HSE06 gives a (101)-oriented film of In3Sr2Ba (about 8 Å thick ({310} on the underlying cubic axes), with Al for the outermost In) a calculated electronic band gap of 0.00 eV.
rev-vdW-DF2 gives ordered Mg2Al1.5Ga0.5Te2Se3 in Cm, No. 8 a calculated electronic band gap of 0.00 eV.
HSE06 predicts that the (100) facet of Mg3S2Se in Immm, No. 71 (3.7 Å film) has a calculated electronic band gap of 3.02 eV.
r2SCAN predicts that Al5GaSbAs5 in Pmm2, No. 25 has a calculated electronic band gap of 1.34 eV.